Formula; Symmetry; System; Functional; Remark; Result
NaBaSbSe3; P21/c; -; r2SCAN+rVV10; -; occupied Se 4p band centre relative to the VBM -1.59 eV
MnScLaGe2; I-4m2; -; DFT-r2SCAN; metallic, and in good metals electrons carry most of the heat; "Pugh ratio (K/G) 1.38; longitudinal speed of sound 5.08 km s⁻¹; transverse sound velocity 3.08 km s⁻¹; average sound speed v_avg 3.41 km s⁻¹; T_D 363 K; κ_L,min 0.80 W/(m·K)"
Ru2DyBa3O9; P63/mmc; -; DFT-r2SCAN; -; "principal EFG component V_zz at the Ru site -9.58 ×10²¹ V/m²; (V_xx − V_yy)/V_zz at the Ru site 0.00; magnitude of e²qQ/h at the Ru site 107 MHz; max. NQR freq. (Ru) 32.0 MHz"
RhRuHf2; Fm-3m; recoil-free γ-ray resonance absorption by ruthenium-99; DFT-r2SCAN; -; "chemical isomer shift of Ru relative to ruthenium metal 0.01 mm/s; Ru quadrupole interaction eQV_zz 0.00 mm/s"
LaAg3Ga2; C2/m; -; DFT-r2SCAN; -; "unscreened intraband plasma energy 3.98 eV; smallest principal Drude plasma energy ħω_p 3.40 eV; ħω of the lowest plasmon 10.96 eV; plasmonic quality factor −ε_1/ε_2 at 633 nm 0.48; solar absorptance at zero transmittance 35 %; visible light transmittance of a 10 nm film 32 %"
CuAg3S2; R-3m; -; r2SCAN+rVV10 shifted to the HSE06 gap; -; "theoretical absorption onset energy minus bandgap 0.44 eV; direct absorption onset at α = 10 μm⁻¹ 3.40 eV; α at 589 nm (direct transitions only) 0.00 per μm; η_max of an ideal 0.5 μm thick solar cell (direct transitions only) 4.5 %"
Ra6Se5S; C2/m; -; r2SCAN+rVV10; -; atomic volume 38.8 A^3/atom
KRbGeSe3; P-1; -; r2SCAN+rVV10; -; "number of 4p electrons per rubidium atom in filled states 6.0; occupied Rb 4p band centre relative to the VBM -10.17 eV; number of 3p electrons per potassium atom in filled states 6.0; occupied K 3p band centre relative to the VBM -13.03 eV; number of 4s electrons per germanium atom in filled states 1.3; occupied Ge 4s band centre relative to the VBM -9.10 eV"